According to r2SCAN+rVV10, a surface Ru atom (bonded to 9 Ru, and to Hf of the adsorbate; 0.1 Å below the adsorbate-free surface's top heavy atom) beside intact adsorbed Hf(OMe)4 on adsorbate-free Ru (0001) facet (coverage 0.99 per nm²) has a shortest Ru–Ru bond length of 2.54 Å, a longest Ru–Ru bond of 2.89 Å and a surface–adsorbate Ru–Hf bond length of 2.60 Å.